Crystal, Space group, System, observed, Functional, Result
YOI, Imm2, -, -, r2SCAN+rVV10, crystallographic density Dx 5.12 g/cm3; cohesive energy 5.82 eV per atom
TlAg2RhO4, P-31m, "temperature: 300, grain: 50", -, Boltzmann equation in r2SCAN, "average lattice thermal conductivity at 300 K from the Boltzmann transport equation with r2SCAN 5.43 W/mK; lattice thermal conductivity along the least conductive direction at 300 K (BTE, r2SCAN) 4.24 W/mK; max-to-min anisotropy ratio of the phonon thermal conductivity at 300 K from r²SCAN BTE calculations 1.42; mean relative phonon linewidth at 300 K (BTE, r2SCAN) 2.29 %; proportion of κL due to wave-like phonon tunnelling at 300 K (Boltzmann equation, r2SCAN) 4.61 %; r2SCAN orientationally averaged lattice thermal conductivity κ_lat for 50 nm grains at 300 K 3 W/mK"
rhombohedral LaAlO3, R-3c, temperature: 600, -, Boltzmann equation in the hybrid HSE06, "average lattice thermal conductivity at 600 K from the Boltzmann transport equation (HSE06) 5.08 W/mK; HSE06-BTE phonon thermal conductivity at 600 K, minimised over all directions 4.72 W/mK; κL anisotropy (max/min) at 600 K from the HSE06 phonon BTE 1.23; HSE06 mean relative line width of the phonon modes at 600 K from the Peierls-Boltzmann equation 4.90 %; coherence (tunnelling) conductivity normalised to total κL at 600 K (HSE06 + BTE) 19.00 %"
KGeNbO5, P-1, -, -, hybrid DFT (HSE06), theoretical minimum direct energy gap 4.79 eV; bandgap calculated with spin–orbit coupling (SOC) 4.75 eV
SnF3, R-3, -, -, r2SCAN+rVV10, crystallographic density Dx 5.64 g/cm3; formation energy ΔEcp relative to the most competing phases 38 meV/atom; cohesive energy 4.10 eV per atom
AcSb, Fm-3m, -, -, DFT (r2SCAN), total magnetic moment per atom 0.00 Bohr magnetons per atom
Ba4Bi3O11, Amm2, -, -, DFT (r2SCAN), total magnetic moment per atom 0.00 Bohr magnetons per atom
SrYHf2N4, Imma, (110) facet, -, DFT (r2SCAN), electron work function 1.42 eV
Ni4Be8Si, I4/m, -, -, DFT (r2SCAN), total magnetic moment per atom 0.00 Bohr magnetons per atom
h-MgO, P63/mmc, -, "MgO (phase not stated): formation enthalpy -601.7 kJ/mol (298 K, macrocrystalline)", DFT (r2SCAN), ΔEf -2.91 eV per atom
glaserite-type Cs1.5Na0.5MoO4, -, -, -, r2SCAN+rVV10, total magnetic moment per atom 0.00 Bohr magnetons per atom
Y3AlH, Pm-3m, -, -, DFT (r2SCAN), G 40 GPa; E-modulus 97 GPa